- Ga-substituted rutile TiO2 (8-f.u. supercell, 2 Ga_Ti, 1 oxygen vacancy), (110) film with in-plane lattice fixed to IrO2, most favorable arrangement found, P1 symmetry, a ≤ b in the ideal rutile frame, one domain, fixed-cell response at 0 K: r2SCAN+rVV10 with PBEsol's Born charges and ε∞ (remark: this method missed its lab check; for one orientation of the dopants; the cell is polar, so this may be a frozen ferroelectric's response; r2SCAN+rVV10 missed a lab check of how strain shifts anatase's soft mode; undoped rutile TiO2 comes out much too soft) induced out-of-plane polarisation at a field of 1 MV/cm, in the softer sense 8.72 μC cm⁻², dielectric energy storage density under 1 MV/cm perpendicular to the film for the softer field sign 4.79 J/cm³
- rutile TiO2 with 1 Al for Ti and 1 F for O in 8 formula units, lowest arrangement found, (001) film at -2% biaxial strain, space group Cm, the ideal rutile cell's axes a ≤ b, single domain at 0 K and fixed strain: DFT (PBEsol) (remark: the same calculation in r2SCAN+rVV10 missed its lab check; r2SCAN+rVV10 missed a lab check of how strain shifts anatase's soft mode; undoped rutile TiO2 comes out much too soft) induced out-of-plane polarisation at a field of 1 MV/cm, in the softer sense 11.28 μC cm⁻², dielectric energy storage density under 1 MV/cm perpendicular to the film for the softer field sign 5.50 J/cm³